DFT-LDA gives Ti4AlC2S in P-6m2 a ΔH_f of -1.11 eV per atom.

Experimentally, unstrained GaAs (zincblende, F-43m) has a band gap of 1.43 eV. HISS gives wurtzite GaAs (+2.25% shear strain between [0001] and [11-20]) a computed smallest direct gap of 1.749 eV, a strain energy per atom of 1.536 meV per atom and a shear stress of 0.975 GPa.

r²SCAN predicts that In3GaTeS3 in Pm (+0.5% biaxial strain in the (001) plane) has a strain energy per atom of 0.184 meV per atom and a ⟨σ_∥⟩ (tension positive) of 0.227 GPa.

HISS gives LuCuOTe in P4/nmm a Debye temperature from elastic constants of 261.5 K.

GGA-PBEsol gives K2MoOBr5 in I4mm (remark: doubtful) an electron band mass of 1.24 m₀.

r²SCAN predicts that KLaPo2 in P63/mmc has an average volume per atom of 42.0 A^3/atom.

SevenNet-0 (machine-learned potential) predicts that AlIn3O4F4 in P3m1 has an average volume per atom of 14.9 A^3/atom.

GGA-PBEsol predicts that TiRu2RhAl2 in Cmmm has an average volume per atom of 13.5 A^3/atom.

DFT-LDA gives Ca2MgS3 in P-3m1 an electron band mass of 0.44 m₀.

MACE-MPA-0 (machine-learned potential) gives Ni3Pb in P63/mmc a ΔH_f of 0.14 eV per atom.

r²SCAN predicts that Co2SiGe2 in P-3m1 has an average volume per atom of 12.8 A^3/atom.

SevenNet-0 (machine-learned potential) predicts that NiZnAl4 in I41/amd has a VRH shear modulus G of 24.60 GPa, a Young's modulus (Voigt–Reuss–Hill average) of 67.25 GPa, an elastic modulus C11 of 100.2 GPa, an elastic modulus C12 of 77.31 GPa, an elastic modulus C13 of 66.94 GPa and an elastic modulus C33 of 138.2 GPa.